1. amorphous InGaZnO4 (cooled at 270 K/ps), O atom (bonded to 2 Ga and 1 Zn; 3.38 Å from the defect) at interstitial H (charge +1; as a hydroxyl; nearest metals Zn at 2.3 Å, Zn at 2.4 Å, Ga at 2.5 Å, Ga at 2.8 Å and In at 3.2 Å): DFT (r2SCAN) (remark: such values missed their lab check; a learned potential made the glass) nuclear quadrupole coupling constant C_Q of ¹⁷O 5.69 MHz, quadrupole asymmetry parameter η 0.46
2. amorphous phase of In-Ga-Zn-O with 2:1:1 cation stoichiometry, O atom (bonded to 4 In; 2.46 Å from the defect) at interstitial H (charge -1; as a hydroxyl; nearest metals Zn at 2.3 Å, In at 2.6 Å, In at 2.7 Å, In at 3.0 Å and In at 3.0 Å): HSE06 on r2SCAN geometries (remark: such values missed their lab check; a learned potential made the glass; it may ionize in a larger cell; metals trap two of the electrons, and in HSE06 such forms are almost never as stable as charge +1; the sign means little, as η is near 1) nuclear quadrupole coupling constant C_Q of ¹⁷O 3.31 MHz
3. amorphous ternary oxide containing indium and zinc in a mole ratio of 5 to 1, O atom (bonded to 4 In; 3.37 Å from the defect) at interstitial H (charge +1; as a hydroxyl; nearest metals In at 2.5 Å, In at 2.6 Å, In at 2.7 Å, In at 2.9 Å and In at 3.0 Å): HSE06 on r2SCAN geometries (remark: such values missed their lab check; a learned potential made the glass) nuclear quadrupole coupling constant C_Q of ¹⁷O -1.96 MHz